## AgCuO₂ (space group C2/m), -3% (001) biaxial strain, out-of-plane dimension fixed
PBE results
D(E) averaged from about 0.2 eV below to about 0.2 eV above E_F: 0.297 states/eV per atom
⟨v_F⟩: 2.013 10⁵ m/s

## AlBGaN₃ (space group P3m1)
GW (G₀W₀@PBE) results
calculated bandgap: 4.12 eV

## Cu₂S₃Sc₂Se (space group C2), -3% [100] uniaxial strain
PBEsol results
cell volume per atom: 20.9 Å³/atom

## HfO₅W (space group I4mm)
LDA results
cell volume per atom: 18.9 Å³/atom

## HfO₅Sc₂ (space group Cmc2₁)
PBEsol results
cell volume per atom: 13.2 Å³/atom

## SnTi₃ (space group Pm3̄m)
PET-MAD-S 1.6 (machine-learned potential) results
bulk elastic modulus: 104 GPa

## GeS2, sheet
WC results
calculated bandgap: 1.40 eV

## InAgB2C2 (space group P-3m1)
PET-OMat-S (machine-learned potential) results
remark: without LO-TO splitting
highest phonon wavenumber at q = 0 (without LO–TO splitting): 981 cm⁻¹

## O₆Pb₂SnZr (space group Fm3̄m)
PBEsol results
ΔE_f: -1.98 eV atom⁻¹

## LiIr6P4 (space group P-6m2)
SevenNet-0 (machine-learned potential) results
cell volume per atom: 14.4 Å³/atom

## Ca₂O₆PSc (space group I4/m)
PBEsol results
remark: doubtful
hole effective mass m_h* harmonically averaged over directions: 1.706 m0

## AlFeLa₂O₆ (space group P4/mmm), under an applied pressure of 6 GPa
RPBE results
D(E) averaged from about 0.2 eV below to about 0.2 eV above E_F: 0.267 states/eV per atom
spin polarization ratio near the Fermi energy: -56.26 %

## BrGa₂P (space group P3m1)
PBE results
remark: doubtful: it includes the strain energy of another functional's geometry
ΔE_f: -0.23 eV atom⁻¹

## GaAl6As7 (space group R3m)
PET-MAD-S 1.6 (machine-learned potential) results
G_Hill: 39.96 GPa
VRH-averaged elastic modulus E: 100.2 GPa

## Cd₂MgS₄Zn (space group P3m1), lattice fixed to that of MgCd₂ZnSe₄
PBEsol results
nearest-neighbor distance averaged over all atoms: 2.534 Å
⟨d_NN⟩ (S site, 4-fold coordination): 2.574 Å

## FOPSb₂ (space group P4/nmm)
PBEsol results
D(E) averaged from about 0.2 eV below to about 0.2 eV above E_F: 0.152 states/eV per atom